Within DFT (LDA), tetragonal (P42/nmc) HfO2 with Sn on 18.8% of the cation sites (stress-free, one quasi-random Hf26Sn6O64 cell) (remark: not checked against measurements; the tetragonal cell is distorted, and is tetragonal only on average) is found to have a mean electronic dielectric constant of 5.12.

Within DFT (LDA), Al/Ta co-doped tetragonal Hf0.5Zr0.5O2 (P42/nmc) with 12.5% Al and 12.5% Ta on the cation sites (fully relaxed, single Hf12Zr12Al4Ta4O64 SQS) (remark: not checked against measurements; the tetragonal cell is distorted, and is tetragonal only on average) is found to have a mean electronic dielectric constant of 5.20.

Within r²SCAN+rVV10, tetragonal (P42/nmc) ZrO2 with N on 1.56% of the anion sites and F on 1.56% of the anion sites (Zr32O62NF cell at its equilibrium lattice parameters) (remark: not checked against measurements) is found to have a mean electronic dielectric constant of 5.12.

Fe-doped m-ZrO2 (P21/c), 12.5 cat% Fe, with 3.12% compensating O vacancies (fully relaxed, single Zr28Fe4O62 SQS) was studied in DFT (PBEsol) (remark: not checked against measurements), where its mean electronic dielectric constant equals 5.61.

Within DFT (r2SCAN), polar orthorhombic (Pca21) HfO2 with Al on 6.25% of the cation sites and compensating vacancies on 1.56% of the O sites, with the dopants filling adjacent cation planes in turn, normal to the polar phase's b axis (stress-free, Hf30Al2O63 cell) (remark: not checked against measurements) is found to have a mean electronic dielectric constant of 4.58.

Within DFT (r2SCAN), Hf0.5Zr0.5O2, tetragonal, S.G. P42/nmc, 6.25% of cation sites occupied by Si (in-plane cell vectors of the polar phase's (001) plane scaled by +2% biaxial strain, own orientation of lowest energy, one special quasi-random Hf15Zr15Si2O64 cell) (remark: not checked against measurements; the tetragonal cell is distorted, and is tetragonal only on average) is found to have a mean electronic dielectric constant of 4.65.

Within r²SCAN+rVV10, ZrO2, tetragonal, S.G. P42/nmc, 18.8% of cation sites occupied by Ge (fully relaxed, single Zr26Ge6O64 SQS) (remark: not checked against measurements) is found to have a mean electronic dielectric constant of 4.93.

Within DFT (PBEsol), vacancy-compensated Dy-doped Pca2₁ Hf0.5Zr0.5O2, Dy on 6.25% of cation sites and vacancies on 1.56% of O sites (fully relaxed, single Hf15Zr15Dy2O63 SQS) (remark: not checked against measurements) is found to have a mean electronic dielectric constant of 5.25.